First-principles data

With HSE06, we obtain for the Ti-O pair (Ti<sub>Hf</sub>–O<sub>i</sub>) in monoclinic hafnia (space group P2<sub>1</sub>/c, No. 14) (charge -1, spin 1/2, about C1 symmetry, nucleus: Hf with 7 O at 2.05 to 2.25 Å, 3.16 Å from the atom with the most spin) (remark: this charge is never the stable one; the isotropic part lacks core polarization) a smallest-magnitude principal value of the ¹⁷⁷Hf hyperfine tensor of -10.2 MHz, a principal component of A(¹⁷⁷Hf) with the second-largest magnitude of -10.4 MHz and a hafnium-177 hyperfine interaction tensor eigenvalue farthest from zero of -11.5 MHz.